Simulation summary

* tetragonal lithium carbodiimide (I4/mmm, no. 139): r²SCAN calculated band gap 4.1 eV
* trigonal HfV2SSe5 (P3m1, no. 156), in the HfZr2SSe5 lattice: LDA calculated band gap 0.0 eV